According to DD-PBE0 on HSE06 geometries, the Cr_{Ti} defect in rutile titanium(IV) oxide (charge 0, spin 1, about C2 symmetry, nucleus: Cr with 6 O at 1.76 to 2.08 Å, part of the defect and with the most spin) (remark: not checked against measurements) has a nuclear quadrupole coupling e²qQ/h of ⁵³Cr of 29.6 MHz.

At the DD-PBE0 on HSE06 geometries level, Cr on Mg's site in MgO in Fm-3m (charge +1, spin 3/2, about Oh symmetry, nucleus: Cr with 6 O at 2.02 Å, part of the defect and with the most spin) (remark: not checked against measurements) shows a nuclear quadrupole coupling e²qQ/h of ⁵³Cr of 0.00 MHz.